At the DD-r2SCAN level, N on O's site next to Ta on Hf's site in HfO2 (Pca21) (in its lowest form at each charge) (remark: not checked against measurements) shows a charge-state +1 relaxation volume, Fermi level pinned to the valence band edge of -1.9 Å^3 and a trace of the relaxation volume tensor for q = +1, E_F at the CBM of 0.0 Å^3. According to RPBE//rev-vdW-DF2, the reaction Rh(MeCp)(chd)* → Rh(cyclo[CH2CHCHCHCHCH])(MeCp)* + H* on Rh(211) precovered with 1.7 (MeCp) per nm² (1.78 nm² cell, chd: 1,3-cyclohexadiene) (remark: the layer has a lower arrangement that the search missed; the barrier may be too high, as the path starts above the reactants' lowest state; the saddle has no imaginary mode on a rigid slab; DFT didn't follow the whole path) has an E_TS relative to the gas-phase reactant of 2.39 eV. According to PBEsol, the band of the antisymmetric Si-O stretch of O bonded to two Si (one mode per cell) at the reacting site after the step O-H* + Si(nPr)(OMe)3 → O-Si(OMe)3* + C3H8 on hydroxylated α-cristobalite SiO₂(101) (single silanols, 4.9 OH/nm²) (simulation cell of 1.6 nm²) (remark: not checked against measurements; the product may have lower forms) has an I_IR per cell (E ⊥ surface) of 170 km/mol. At the PBEsol level, a cluster of 6 Zn atoms on adsorbate-free Ge(100) in the p(2×2) buckled-dimer reconstruction (most stable cluster geometry obtained, surface reaction not included) (remark: the same calculation in r2SCAN+rVV10 missed its lab check) shows an E_b = [n E_adatom/slab − E_cluster/slab − (n − 1) E_slab]/n of 0.36 eV, an E_(N−1) + E_1 − E_N (adsorbed clusters and isolated adatom) of 0.51 eV, a per-atom energy with the bulk metal as zero of 0.15 eV, an average binding energy per atom of the supported cluster, free-atom reference (positive = bound) of 1.43 eV, a ΔE of fission into supported clusters of size 4 and 2 of 0.92 eV and a ΔE of fission into supported clusters of size 3 and 3 of 0.62 eV. At the r2SCAN ΔSCF on r2SCAN+rVV10 geometries level, a Si atom (bonded to 3 Cl and Si, and to N of the surface) of intact adsorbed Si2Cl6 on Si(100)-(2×1) with one NH₂ and one H coadsorbed on each dimer in a non-alternating arrangement along the row (adsorbed at an areal density of 0.85/nm²) (remark: its lab check passed, but had no case like this) shows an E_B(Si 2p3/2) (adsorbate-free surface E_vac = 0, calibrated to one experimental line) of 106.72 eV, a Si 2p3/2 binding energy shift relative to the substrate peak of 3.47 eV, a ΔBE_initial(Si 2p3/2) vs. substrate peak of 2.40 eV and a Si 2p3/2 XPS shift due to final-state effects, measured from the substrate's own peak of 1.07 eV. At the HSE06 on r2SCAN geometries level, an O atom (bonded to 3 In and 1 Zn; 3.83 Å from the defect) at interstitial H (charge -1; as a hydroxyl; nearest metals In at 2.4 Å, In at 2.6 Å, Zn at 2.7 Å, Zn at 2.7 Å and In at 2.8 Å) in amorphous In-Zn oxide (In:Zn = 2:1) (remark: such values missed their lab check; a learned potential made the glass; it may ionize in a larger cell; metals trap two of the electrons, and in HSE06 such forms are almost never as stable as charge +1) shows a ¹⁷O quadrupolar coupling constant C_Q of 2.20 MHz.